DFT results

crystal  symmetry  case  method  remark  result
ZnCu  #221  tensile axis ∥ [111], all other σ_ij = 0  r²SCAN  past the first instability in r2SCAN  transverse strain ε_[11̄0] under an applied tensile strain of 20% -4.2 %
Ru2Al3  I4/mmm  P migration by the interstitial mechanism, in the fastest direction, within the (001) plane, under 1 bar of P2, as if the solution stayed dilute and no compound formed  PBEsol + harmonic transition-state theory on rescaled r2SCAN geometries and vibrations  not checked against measurements  log10 permeability in atoms/(m·s) at 100 °C -15.8; log10 permeability in atoms/(m·s) at 400 °C -1.2; log10 permeability in atoms/(m·s) at 800 °C 5.7
gas-phase conversion of Zn(C₂H₅)₂ to Zn(C₂H₅)(OOH) via protonolysis by H₂O₂ with release of C₂H₆  -  -  transition-state theory with Eckart tunneling on ωB97M-V//ωB97X-D3(BJ)  this method missed its lab check on rates  decadic logarithm of the reaction rate constant in cm³ per molecule per second at 100 °C in the high-pressure limit -21.9; decadic logarithm of the reaction rate constant in cm³ per molecule per second at 200 °C in the high-pressure limit -20.4; decadic logarithm of the reaction rate constant in cm³ per molecule per second at 300 °C in the high-pressure limit -19.4; decadic logarithm of the reaction rate constant in cm³ per molecule per second at 400 °C in the high-pressure limit -18.6
Mn interstitial in a-HfO₂  -  charge +2 e, most stable site in each amorphous cell, cell-averaged  r²SCAN  a learned potential made the glass  Bader charge on the Mn atom 1.47 e; total magnetic moment 5 μ_B
wurtzite AlN  P63mc  P on Al's site, net spin 1 μB at charge -3 and 0 μB at charge -4  DD-r2SCAN  one charge is never the lowest (negative U); an unsure charge correction; such values missed their lab check  emission linewidth at 0 K for hole capture by the -4 charge state 0.54 eV
bare low-quartz SiO₂(0001), reconstructed with surface siloxane bridges, plus 3.5 added HF per nm²  -  recoil ejection of SiF(OH) from the surface, SiF(OH) launched as a whole with 19.79 eV along the outward normal, its Si having 2 bonds to surface O and lying 2.08 Å below the outermost atom, 1.44 nm² surface cell, T = 0 K, single trajectory  r2SCAN molecular dynamics  -  ΔE_pot(t = 184.09 fs) 14.26 eV
5-atom In cluster on β-Si₃N₄(101̄0) with 4.5 NH₂ and 4.5 NH per nm²  -  most stable configuration found, no reaction with the surface  r2SCAN+rVV10  this method missed its lab check  energy per atom to break the cluster up completely into isolated adatoms on the surface 0.89 eV; per-atom atomization energy of the supported cluster, to free atoms and the bare surface 1.77 eV; dissociation energy into adsorbed 3-atom and 2-atom clusters 1.61 eV
amorphous In-Zn oxide (In:Zn = 2:1)  -  O atom (bonded to 3 In and 2 Zn; 3.07 Å from the defect) at an O vacancy (charge +2; the missing O was bonded to 3 In and 1 Zn; nearest metals Zn at 2.0 Å, In at 2.4 Å, In at 2.5 Å, In at 2.6 Å and In at 3.3 Å)  HSE06 on r2SCAN geometries  such values missed their lab check; a learned potential made the glass  oxygen-17 quadrupolar coupling C_Q -2.68 MHz